{"compound": "B diffusion along the Σ3(111)[1-10] symmetric tilt GB in fcc Rh", "method": "PBEsol", "remark": "the same calculation in r2SCAN missed its lab check", "Em of interstitial B along [1-10] [eV]": 1.81, "Em of interstitial B along [11-2] [eV]": 1.81}